Calculated properties

Crystal & Space group & Case & Functional & Remark & Result \\
\hline
ZrMoTe4 & P21/m & neutral Te vacancy (site 4 of 4), 24-atom cell & DFT (r2SCAN) & - & electronic DOS in a window of about ±0.4 eV centered on the Fermi energy 0.405 states/eV per atom \\
Li4Mg3Cd & R-3m & - & DFT-PBE & - & E$_f$ -0.1 eV/atom \\
spinel ZnGa$_2$O$_4$ & Fd-3m & - & DFT-PBE & - & calculated largest gap near E$_F$ 2.585 eV; calculated energy gap between occupied and unoccupied states 2.585 eV \\
FeB-type HfSi & - & point defect Ta$_{\mathrm{Hf}}$, 1 in 16 & DFT (r2SCAN) & - & electronic DOS in a window of about ±0.4 eV centered on the Fermi energy 0.261 states/eV per atom \\
rutile GeO$_2$(100) surface & P4$_2$/mnm & 11.2 Å film & hybrid DFT (HSE06) & - & E$_{vac}$ − E$_{CBM}$ 6.2 eV \\
orthorhombic MgSn$_3$O$_4$ & Pmm2 & neutral point defect Mg$_{\mathrm{Sn}}$ (site 2 of 2), 32-atom cell, from the pure elements & r2SCAN+rVV10 & doubtful: it includes the strain energy of another functional's geometry & defect formation enthalpy ΔH$_f$ -2.0 eV \\
LiMgN & - & slab model of the (101) surface, about 12 Å thick, with Cu for the outermost Li & rev-vdW-DF2 & - & E$_{vac}$ − E$_{CBM}$ 2.6 eV \\
Ti2Cu & I4/mmm & - & DFT-PBEsol & - & electronic DOS in a window of about ±0.4 eV centered on the Fermi energy 0.775 states/eV per atom \\
rhombohedral Bi$_2$TeI & R-3m & point defect Cl$_{\mathrm{Te}}$, 25% Cl & r2SCAN+rVV10 & - & calculated energy gap between occupied and unoccupied states 0.000 eV \\
orthorhombic CrTiHfN$_3$ & Imm2 & - & DFT-PBEsol & - & net magnetization 0.3 Bohr magnetons per atom \\
MnP-type NiSi & Pnma & (100) surface, 7.7 Å film & DFT-PBEsol & - & average nearest-neighbor distance ⟨d$_{NN}$⟩ 2.263 angstrom; film thickness (nucleus to nucleus) 6.727 angstrom; shortest interatomic contact 2.228 angstrom \\
trigonal Sn$_2$GeSTe$_2$(11-20) surface & P3m1 & 4.2 Å film & DFT-PBEsol & - & surface energy σ 0.2 J m⁻² \\
tetragonal Ba$_2$IrO$_4$(001) surface & I4/mmm & 6.5 Å film & DFT (r2SCAN) & - & electronic DOS in a window of about ±0.2 eV centered on the Fermi energy 0.470 states/eV per atom \\
Bi2Sb4Se2Te7 & P1 & - & PBE+D3(BJ) & - & a-axis length 4.254 angstrom; cell length b 10.20 angstrom; unit-cell parameter c 11.26 angstrom \\
hexagonal Ti$_5$Ge$_3$ & P6$_3$/mcm & vanadium substituting for Ti (8-fold site), 10% V & DFT-PBEsol & - & a-axis length 7.473 angstrom; unit-cell parameter c 5.109 angstrom; mean dopant–neighbour distance over the 8 closest atoms 2.597 angstrom; change in average atomic volume -1.525 % \\
orthorhombic Ta$_2$CuAl & Pmmm & - & PET-MAD-S 1.6 (machine-learned potential) & - & atomic volume 16 A^3/atom \\